First-principles data

r2SCAN+rVV10 predicts that Na2LiPaSe4 (P2/m, No. 10) has an electron density of states mass of 11 m_e, an effective density of conduction states at 300 K of 9.7e+20 per cm³, a distance to the next conduction band of 0.07 eV, a hole mass of 1.3 m_e, a hole density of states mass of 4.0 m_e and an effective density of valence states at 300 K of 2e+20 per cm³.
r2SCAN+U predicts that NiP2O7 (P21, No. 4) has an electron density of states mass of 1.8 m_e, an effective density of conduction states at 300 K of 6e+19 per cm³, a distance to the next conduction band of 0.28 eV, a hole mass of 8.4 m_e, a hole density of states mass of 15 m_e and an effective density of valence states at 300 K of 1.5e+21 per cm³.
r2SCAN predicts that Tutton salt Tl2Zn(SO4)2·6H2O has an electron density of states mass of 1.0 m_e, an effective density of conduction states at 300 K of 2.7e+19 per cm³, a distance to the next conduction band of 0.08 eV, a hole mass of 7.6 m_e, a hole density of states mass of 7.8 m_e and an effective density of valence states at 300 K of 5.5e+20 per cm³.
r2SCAN+rVV10 predicts that K3Ac2BiS6 (C2/m, No. 12) has an electron density of states mass of 1.9 m_e, an effective density of conduction states at 300 K of 6.4e+19 per cm³, a distance to the next conduction band of 0.17 eV, a hole mass of 4.2 m_e, a hole density of states mass of 11 m_e and an effective density of valence states at 300 K of 9.6e+20 per cm³.
r2SCAN+rVV10 gives C12H11ClN4O2Pd (C2/m, No. 12) an electron density of states mass of 4.9 m_e, an effective density of conduction states at 300 K of 2.8e+20 per cm³, a distance to the next conduction band of 0.19 eV, a hole mass of 35 m_e, a hole density of states mass of 14 m_e and an effective density of valence states at 300 K of 1.3e+21 per cm³.
r2SCAN+rVV10 gives Cs3LaCl6 (C2/c) an electron density of states mass of 20 m_e, an effective density of conduction states at 300 K of 2.3e+21 per cm³, a distance to the next conduction band of 0.00 eV, a hole mass of 11 m_e, a hole density of states mass of 8.9 m_e and an effective density of valence states at 300 K of 6.7e+20 per cm³.
r2SCAN predicts that RbLiPa2S5 (I4/mcm, No. 140) has an electron density of states mass of 10 m_e, an effective density of conduction states at 300 K of 8.1e+20 per cm³, a distance to the next conduction band of its spin of 0.00 eV, a distance to the conduction bottom of the other spin of 0.02 eV, a hole mass of 5.2 m_e and a hole density of states mass of 3.1 m_e.
r2SCAN+rVV10 predicts that Te2Br (Cm, No. 8) has an electron density of states mass of 4.4 m_e, an effective density of conduction states at 300 K of 2.3e+20 per cm³, a distance to the next conduction band of 0.47 eV, a hole mass of 0.58 m_e, a hole density of states mass of 1.0 m_e and an effective density of valence states at 300 K of 2.7e+19 per cm³.